DFT results

| Crystal | Symmetry | Theory | Magnetic moment [μB per atom] |
|---|---|---|---|
| KLaTe<sub>2</sub> | #166 | r2SCAN+rVV10 | 0.00 |
| FeO | C2/m | DFT-HSE06 | 0.00 |
| SrGeSe<sub>2</sub> | #14 | r2SCAN+rVV10 | 0.00 |
| layered perovskite K<sub>2</sub>SrTa<sub>2</sub>O<sub>7</sub> | - | r2SCAN+rVV10 | 0.00 |